Calculated properties

We ran r²SCANh on SrCuTeF (space group P4/nmm) and found that its computed minimum vertical band gap is 2.514 eV.